DFT results

Formula, Space group, Theory, Mixing enthalpy with respect to P-43m Zr3SiO8 and P-43m Hf3SiO8 [meV/atom]
HfZr5Si2O16, I-4m2, PBEsol, 0.361